phonons alone in r²SCAN, at 300 K predicts that TbPdSb2 (terbium palladium antimonide) (#129) has an electron MFP at room temperature from r²SCAN of 4.4 nm.
phonons alone in r²SCAN, at 300 K predicts that ZrGa2 (Cmmm) has an electron MFP at room temperature from r²SCAN of 9.4 nm.
phonons alone in r²SCAN, at 300 K gives Zr5N2 (zirconium nitride) (#12) an electron MFP at room temperature from r²SCAN of 1.5 nm.
phonons alone in r²SCAN, at 300 K gives intermetallic Zr6CuBi2 (#189) an electron MFP at room temperature from r²SCAN of 3.4 nm.